revPBE+D3(BJ) predicts that rhombohedral In2Ga2SSe3 (R3m, rhombohedral) has a calculated energy gap of 0.50 eV.